Calculations on BiGe5Te4 in I4/mmm, no. 139 with r²SCAN+rVV10 yield a crystal density of 6.90 g/cm³.

With r2SCAN, we obtain for Zr3TaN2 (zirconium tantalum nitride) in Cmcm, no. 63 a crystal density of 8.70 g/cm³.

Calculations on intermetallic BaSr3Ag in Cm, no. 8 with r2SCAN yield a crystal density of 3.51 g/cm³.

With r2SCAN, we obtain for intermetallic Fe2IrAl3 in P4/mmm, no. 123 a crystal density of 8.25 g/cm³.

Calculations on Sr2AgGa4Ge3 (strontium silver gallium germanide) in P-4m2, no. 115 with r2SCAN yield a crystal density of 5.96 g/cm³.

With r2SCAN, we obtain for intermetallic ScRh5In4 in P4/mmm, no. 123 (remark: elastically unstable) a crystal density of 10.3 g/cm³.

With r2SCAN, we obtain for intermetallic La5Ru2Pd in I4/mcm, no. 140 (remark: elastically unstable) a crystal density of 7.72 g/cm³.

Calculations on AuGe2Se2 in C2/m with r²SCAN+rVV10 (remark: elastically unstable) yield a crystal density of 7.28 g/cm³.